{"formula": "Zn4S3Se", "sg": "Cm", "xc": "HSE06", "computed largest eigenvalue gap in the neighborhood of the Fermi level [eV]": 2.824, "computed HOMO-LUMO energy gap ΔEHL [eV]": 2.824}
{"formula": "Ba2Al4Si3Ge", "sg": "C222", "case": "Sb substituting for Si (5-fold site), 1 in 9", "xc": "PBEsol", "substitutional energy [eV]": 0.06}